Calculated properties

## Mg4PtRh in Cmmm
hybrid DFT (HSE06) results
calculated band gap: 0.0 eV

## MnFeCo6Ga4 in I4/mmm
PBEsol+DMFT results
calculated band gap: 0.0 eV

## ZnPo (zinc polonide) in P63mc
LDA (VWN) results
calculated band gap: 0.0 eV

## Sn4S6SeTe in R3m, shear strain of +5.4% between the [11-20] and [0001] directions
hybrid DFT (HSE06) results
calculated band gap: 0.9 eV